Mg14ZrAl in Amm2 was studied in HSE06, where its DOS within ~0.4 eV of E_F equals 0.396 states/eV per atom. Within PBEsol, neutral Pd on the Cu site in PdCuAsO in P4/nmm (supercell of 32 atoms) is found to have a DOS within ~0.4 eV of E_F of 0.555 states/eV per atom. Within PBEsol, Ti2Ni3 in C2/m is found to have a DOS within ~0.4 eV of E_F of 0.886 states/eV per atom. CaPdCd in Pnma was studied in HSE06, where its DOS within ~0.4 eV of E_F equals 0.362 states/eV per atom. Within HSE06, Ti substituting for Y in MgY2Sn9 in P4/mmm (1 in 4) is found to have a DOS within ~0.4 eV of E_F of 0.432 states/eV per atom. A neutral vacancy on the Nb sublattice in ZrNbCo4 in F-43m (supercell of 24 atoms) was studied in LDA, where its DOS within ~0.4 eV of E_F equals 1.479 states/eV per atom, its spin polarisation of the electronic states near the Fermi level equals -10.21 %, its net magnetic moment of the simulation cell (spin only) equals 4.656 μB and its maximum spin magnetic moment on a single atom equals 0.630 μB. Within r²SCAN-L, Ca2Cu7Al3 in P2/m is found to have a DOS within ~0.4 eV of E_F of 0.433 states/eV per atom. Y3NpSb4 in Pm-3m was studied in HSE06, where its DOS within ~0.4 eV of E_F equals 0.457 states/eV per atom, its spin polarisation of the electronic states near the Fermi level equals 72.61 %, its maximum spin magnetic moment on a single atom equals 3.569 μB and its mixing energy relative to NpSb and YSb in the Fm-3m structure equals 3.895 meV atom⁻¹. Within BLYP, Ti substituting for Hf in HfZrCr4 in F-43m (1 in 4) is found to have a DOS within ~0.4 eV of E_F of 0.901 states/eV per atom. Mg2PtPd3 in Cmmm was studied in HISS, where its DOS within ~0.4 eV of E_F equals 0.283 states/eV per atom. TiCoGe in Pnma was studied in r²SCAN+rVV10, where its DOS within ~0.4 eV of E_F equals 0.702 states/eV per atom. Within r2SCAN, substitutional Ru on the Rh site in RhCu2In in P4/mmm (1 out of 8) is found to have a DOS within ~0.4 eV of E_F of 0.312 states/eV per atom.